{"formula": "ZrBa3F10", "sg": "Cmcm", "xc": "r2SCAN + SOC", "valence-band spin splitting Δv [meV]": 0.00, "spin-splitting parameter α of the valence band [eV Å]": 0.00, "conduction-band spin splitting [meV]": 0.00, "coefficient α of the linear-in-k spin splitting in the conduction band [eV Å]": 0.00}
{"formula": "K6U5O23As2", "sg": "P21/c", "xc": "r2SCAN shifted to the HSE06 gap + SOC", "c-axis refractive index at 589 nm": 1.83, "n (E ∥ b, λ = 589 nm)": 1.88, "refractive index along a* (λ = 589 nm)": 1.88}
{"formula": "SnGa3Co4", "sg": "R-3m", "xc": "DFT-r2SCAN", "calculated Eg (with SOC) [eV]": 0.00}
{"formula": "Ga3IrSr", "sg": "I4mm", "xc": "DFT-r2SCAN", "color coordinate L*": 85, "colour parameter a*": -1, "CIE b*": 13, "C* (CIELAB color)": 13}
{"formula": "K3TiO3NH2", "sg": "P-1", "xc": "r2SCAN shifted to the HSE06 gap", "RI (long-wavelength limit)": 1.69, "high-frequency dielectric constant": 2.85, "refractive index n (λ = 589 nm)": 1.71, "Δn(λ → ∞)": 0.066, "optical birefringence at 589 nm": 0.071, "Vd": 37}
{"formula": "Li8Sb2Po", "sg": "Immm", "xc": "DFT-r2SCAN", "zz component of the Sb electric-field-gradient tensor in its principal axis system [×10²¹ V/m²]": -4.31, "EFG asymmetry parameter η at the Sb site": 0.83, "magnitude of the Sb quadrupole coupling constant [MHz]": 56.5, "Sb NQR frequency ν_NQR (highest line) [MHz]": 15.4, "zz component of the Po electric-field-gradient tensor in its principal axis system [×10²¹ V/m²]": -14.8, "EFG asymmetry parameter η at the Po site": 0.85}
{"formula": "ScRh2In", "sg": "Fm-3m", "xc": "DFT-r2SCAN", "free-carrier plasma frequency [eV]": 3.17, "rms Fermi velocity ⟨v_F²⟩^(1/2) [×10⁵ m/s]": 6.19, "ρ0 × λ [×10⁻¹⁶ Ω m²]": 32.4}
{"formula": "Ga3Na2Sb3", "sg": "Pnma", "case": "Mössbauer hyperfine parameters of 121Sb", "xc": "r2SCAN+rVV10", "mean IS (vs. InSb) [mm/s]": 0.38}
{"formula": "TaBi6O12", "sg": "R-3", "xc": "DFT-r2SCAN", "zz component of the Bi electric-field-gradient tensor in its principal axis system [×10²¹ V/m²]": -23.5, "EFG asymmetry parameter η at the Bi site": 0.58, "magnitude of the Bi quadrupole coupling constant [MHz]": 240, "Bi NQR frequency ν_NQR (highest line) [MHz]": 38.9, "zz component of the Ta electric-field-gradient tensor in its principal axis system [×10²¹ V/m²]": 1.15, "EFG asymmetry parameter η at the Ta site": 0.00}
{"formula": "Pd9Mg2Y", "sg": "R-3m", "xc": "DFT-r2SCAN", "color coordinate L*": 82, "colour parameter a*": 1, "CIE b*": 4, "C* (CIELAB color)": 4}
{"formula": "AlFeMnCr", "sg": "R3m", "xc": "DFT-r2SCAN", "magnitude of the Al quadrupole coupling constant [MHz]": 1.28, "Al NQR frequency ν_NQR (highest line) [MHz]": 0.383}
{"formula": "La6Rh3Pt", "sg": "P21/m", "xc": "DFT-r2SCAN", "Pt 5d orbital occupancy per atom": 9.0, "EF-referenced center of mass of the occupied Pt 5d partial DOS [eV]": -3.38}
{"formula": "PuSrI4", "sg": "C2/m", "xc": "r2SCAN+rVV10", "magnetic moment [μB/atom]": 1.0}
{"formula": "Rh4Zr3Ca", "sg": "R-3m", "xc": "DFT-r2SCAN", "zz component of the Ca electric-field-gradient tensor in its principal axis system [×10²¹ V/m²]": 0.53, "EFG asymmetry parameter η at the Ca site": 0.00, "magnitude of the Ca quadrupole coupling constant [MHz]": 0.525, "Ca NQR frequency ν_NQR (highest line) [MHz]": 0.113}
{"formula": "GaIn2Zn2", "sg": "P4/mbm", "xc": "DFT-r2SCAN", "C_abs/V of a small sphere in water (400–700 nm) [μm²/μm³]": 3.2, "C_abs/V of a small sphere in water (700–1350 nm) [μm²/μm³]": 0.82}
{"formula": "YScP2", "sg": "R-3m", "xc": "DFT-r2SCAN", "formation energy per atom [eV/atom]": -1.8}